{"compound": "hexagonal MgCu3Ga2(10-10) slab", "space_group": "P63/mmc", "system": "7.2 Å thin film", "method": "r2SCAN", "surface formation energy [J/m^2]": 1.36}
{"compound": "FrInO2", "space_group": "I-42d", "system": "neutral In vacancy, 32-atom cell, from the pure elements", "method": "SOGGA", "remark": "doubtful: it includes the strain energy of another functional's geometry", "defect formation energy [eV]": 7.99}
{"compound": "tetragonal RbCaCl3", "space_group": "I4/mcm", "method": "r2SCAN", "cell volume per atom [Å³ per atom]": 30.2}
{"compound": "tetragonal MgZnS2", "space_group": "I-42d", "system": "Mg_{Zn}^×, supercell size: 32 atoms, reference: pure elements", "method": "LDA", "remark": "doubtful: it includes the strain energy of another functional's geometry", "defect formation energy [eV]": -1.44}
{"compound": "Sc3Te2S2", "space_group": "C2/m", "system": "(110) surface, 10.7 Å film", "method": "HSE06", "calculated band gap E_g [eV]": 0.00}
{"compound": "orthorhombic Rh2Sb", "space_group": "Pnma", "system": "V_{Rh}^× (site 2 of 2), cell size N_atoms = 24", "method": "PBEsol", "electronic density of states near the Fermi level (within about 0.4 eV) [states/eV per atom]": 0.632}
{"compound": "monoclinic InGa5TeSe5", "space_group": "Cm", "system": "two-dimensional structure, N = 2 layers", "method": "HSE12s", "remark": "doubtful", "ionisation energy [eV]": 5.83}
{"compound": "hexagonal CsPo(11-20) slab", "space_group": "P63/mmc", "system": "6.2 Å thin film", "method": "PBEsol", "surface formation energy [J/m^2]": 0.19}
{"compound": "monoclinic In5N2P3(010) slab", "space_group": "Cm", "system": "3.9 Å thin film", "method": "HISS", "calculated band gap E_g [eV]": 2.85}
{"compound": "Zr6Ti12O", "space_group": "R-3m", "system": "neutral H interstitial, 38-atom cell, from the pure elements", "method": "r2SCAN", "defect formation energy [eV]": -0.54}
{"compound": "triclinic BSeS", "space_group": "P-1", "system": "Sb_{Se}, 1-in-12 replacement", "method": "rVV10", "calculated highest occupied to lowest unoccupied eigenvalue gap [eV]": 0.220}
{"compound": "tetragonal Co2PtNiAl2(110) slab", "space_group": "P4mm", "system": "5.9 Å thin film", "method": "PBEsol", "electronic density of states near the Fermi level (within about 0.2 eV) [states/eV per atom]": 0.968, "electron spin polarization in an energy window around E_F [%]": -33.05, "largest local magnetic moment (spin contribution) [μB]": 1.321}
{"compound": "rhombohedral Pt2PdSi4", "space_group": "R-3m", "system": "N_{i}^×, cell size N_atoms = 28", "method": "HSE06", "electronic density of states near the Fermi level (within about 0.4 eV) [states/eV per atom]": 0.258}
{"compound": "RuCuAl4", "space_group": "P4/nbm", "system": "(101) surface, 11.7 Å film", "method": "v2-sregTM", "electronic density of states near the Fermi level (within about 0.2 eV) [states/eV per atom]": 0.433}
{"compound": "tetragonal NbFeNi2(100) slab", "space_group": "I4/mmm", "system": "9.0 Å thin film", "method": "r2SCAN", "magnetic moment per atom [Bohr magnetons per atom]": 0.53}
{"compound": "tetragonal NaBaAgSnS4", "space_group": "I-4", "system": "V_{Sn}^×, cell size N_atoms = 32", "method": "PBEsol+SOC", "total spin magnetic moment of the cell [μB]": 3.946, "largest local magnetic moment (spin contribution) [μB]": 0.280, "max. abs. orbital moment on a single atom [μB]": 0.041}
{"compound": "α-Zn3P2", "system": "W_{Zn} (site 1 of 3), 1-in-24 replacement", "method": "LDA", "calculated highest occupied to lowest unoccupied eigenvalue gap [eV]": 0.000}
{"compound": "LaPd2Ga2", "space_group": "P4/nmm", "method": "OFR2", "electronic density of states near the Fermi level (within about 0.2 eV) [states/eV per atom]": 0.709}
{"compound": "SrRhZn", "system": "(100) film, about 9 Å thick (on the ordered crystal's own axes), with Cu for the outermost Rh", "method": "r2SCAN", "remark": "doubtful", "electronic density of states near the Fermi level (within about 0.2 eV) [states/eV per atom]": 0.604}
{"compound": "hexagonal CaYS2", "space_group": "P63/mmc", "system": "Zr_{Ca}, 1-in-8 replacement", "method": "PET-MAD-S 1.6 (machine-learned potential)", "substitution energy E_sub [eV]": 1.41}
{"compound": "Au2AsPO8", "space_group": "P-4", "method": "vdW-DF3-opt2", "longitudinal sound velocity v_l (polycrystalline) [km/s]": 4.078, "polycrystalline shear wave velocity [km/s]": 2.381, "elastic Debye temperature θ_D [K]": 333.1}
{"compound": "tetragonal NbRh", "space_group": "P4/mmm", "method": "r2SCAN+rVV10", "electronic density of states near the Fermi level (within about 0.4 eV) [states/eV per atom]": 0.805}
{"compound": "hexagonal Nb2ZnAl3(10-10) slab", "space_group": "P63/mmc", "system": "4.4 Å thin film", "method": "r2SCAN+SOC", "electronic density of states near the Fermi level (within about 0.2 eV) [states/eV per atom]": 0.939}
{"compound": "tetragonal TaWMoSi6(110) slab", "space_group": "I4mm", "system": "9.1 Å thin film", "method": "r2SCAN", "surface formation energy [J/m^2]": 2.32}
{"compound": "Sc3InAl2N6", "space_group": "C2/m", "system": "neutral Al vacancy, 36-atom cell, from the pure elements", "method": "HSE06", "remark": "doubtful: it includes the strain energy of another functional's geometry", "defect formation energy [eV]": 9.42}
{"compound": "Ti4C3Bi", "space_group": "P63/mmc", "method": "BEEF-vdW", "electronic density of states near the Fermi level (within about 0.4 eV) [states/eV per atom]": 0.503}
{"compound": "CsBiO2", "space_group": "C2/c", "method": "HSE06", "calculated largest gap near E_F [eV]": 3.422, "calculated highest occupied to lowest unoccupied eigenvalue gap [eV]": 3.422}
{"compound": "tetragonal NiAuIn4(101) slab", "space_group": "P4/mmm", "system": "3.7 Å thin film", "method": "PBEsol+DMFT", "largest long-lived d-shell local moment in the paramagnetic state [μB]": 0.090, "maximum instantaneous local moment of a d shell [μB]": 0.959, "m*/m_band": 1.104}
{"compound": "Ge3Si7C2", "space_group": "Cm", "system": "S substituting for C (next to 2 Ge and 2 Si), 1 in 6", "method": "PET-OMat-S (machine-learned potential)", "substitution energy E_sub [eV]": -0.27}
{"compound": "hexagonal TiB2(10-11) slab", "system": "10.1 Å thin film", "method": "r2SCAN", "electronic density of states near the Fermi level (within about 0.2 eV) [states/eV per atom]": 0.290}
{"compound": "tetragonal FePt2(001) slab", "space_group": "I41/amd", "system": "5.7 Å thin film", "method": "PBEsol+DMFT", "calculated band gap E_g [eV]": 0.00}
{"compound": "trigonal InMnGaF6", "space_group": "P312", "method": "r2SCAN+rVV10", "largest local magnetic moment (spin contribution) [μB]": 4.444}